Simulation summary

When rhenium impurity atoms dissolved in iridium dioxide (IrO2) (P42/mnm) (element-rich limits at μ_i = μ_i(pure element) or where a vacancy formation energy reaches zero, other compounds neglected) is calculated with RPBE on r2SCAN geometries (remark: the same calculation in r2SCAN missed its lab check; this route is in doubt), the equilibrium activation energy of diffusion by Ir vacancies, from its most stable site (Ir-rich) is 5.57 eV and the equilibrium activation energy of diffusion by Ir vacancies, from its most stable site (O-rich) is 3.74 eV.